DFT results

ScTaPt₂Sn₂ (space group Pmn2₁, orthorhombic) was studied in r2SCAN meta-GGA, where its electron effective mass along the c axis equals 0.71 m₀, its conduction-band effective mass along a equals 0.94 m₀ and its electron effective mass me* along the b direction equals 1.4 m₀. Within r2SCAN meta-GGA, Y₃ReO₇ (space group C222₁, orthorhombic) is found to have a conduction-band effective mass along a of 1.5 m₀ and an electron effective mass me* along the b direction of 18 m₀. Within r2SCAN meta-GGA, AgPH2S4 (space group P1) is found to have an electron effective mass along an axis tilted 18 degrees from [1−11] of 0.92 m₀, an electron effective mass along an axis tilted 21 degrees from [1−1−1] of 2.2 m₀ and an electron effective mass along an axis tilted 15 degrees from [110] of 7.4 m₀. Within r2SCAN+U+rVV10, MnSn₃Br₆Cl₂ (space group C2/m, monoclinic) is found to have an electron effective mass along an axis tilted 5 degrees from [101] of 0.34 m₀, an electron effective mass me* along the b direction of 0.57 m₀ and an electron effective mass me* at 26° from c of 0.90 m₀. Within r2SCAN+rVV10, Rb2S2 (space group P-62m) is found to have an in-plane (ab) electron effective mass of 1.4 m₀ and an electron effective mass along the c axis of 0.24 m₀. As measured, SiO2 (amorphous) has an electron mass of 0.5 m_e (film, tunnelling effective mass, thermally grown thin oxide, Fowler-Nordheim tunnelling). SiO₂ (space group P6₅22, hexagonal) was studied in r2SCAN meta-GGA, where its in-plane (ab) electron effective mass equals 0.63 m₀ and its electron effective mass along the c axis equals 0.62 m₀. Within r2SCAN meta-GGA, KVO(SO4)2 (space group P212121) is found to have a conduction-band effective mass along a of 0.94 m₀. Cs2Cu3ZrF12 (space group P21/m) was studied in r2SCAN meta-GGA, where its electron effective mass me* along the b direction equals 2.8 m₀. Within r2SCAN meta-GGA, LiTl₂VO₄ (space group Cmc2₁, orthorhombic) is found to have an electron effective mass me* along the b direction of 1.3 m₀, an electron effective mass along the c axis of 1.6 m₀ and a conduction-band effective mass along a of 1.8 m₀. trolleite (Al₄(PO₄)₃(OH)₃) was studied in r2SCAN meta-GGA, where its electron effective mass me* at 23° from c equals 0.50 m₀ and its electron effective mass perpendicular to that direction equals 0.47 m₀. Ga2TeSe2 (space group I41md) was studied in r2SCAN+rVV10, where its in-plane (ab) electron effective mass equals 0.39 m₀ and its electron effective mass along the c axis equals 0.42 m₀. FrLiTe (space group P4/nmm, tetragonal) was studied in r2SCAN+rVV10, where its in-plane (ab) electron effective mass equals 0.26 m₀ and its electron effective mass along the c axis equals 0.25 m₀. Within r2SCAN+rVV10, K₂PbNpS₄ (space group P2/m, monoclinic) is found to have an electron effective mass me* along the b direction of 4.8 m₀. Within r2SCAN+rVV10, KTl₃Cl₄ (space group Cmmm, orthorhombic) is found to have an electron effective mass along the c axis of 0.31 m₀, a conduction-band effective mass along a of 0.33 m₀ and an electron effective mass me* along the b direction of 0.89 m₀. Within r2SCAN+rVV10, C₁₈H₁₈O₄S₂ (space group C2, monoclinic) is found to have an electron effective mass me* along the b direction of 1.4 m₀, an electron effective mass me* at 8° from c of 6.0 m₀ and an electron effective mass at 8° from the normal to the bc plane of 12 m₀. C12H11Br2CuN3 (space group P21) was studied in r2SCAN+rVV10, where its me* (2° from [100]) equals 7.0 m₀ and its electron effective mass in a direction tilted 2 degrees from the perpendicular to the ab plane equals 26 m₀.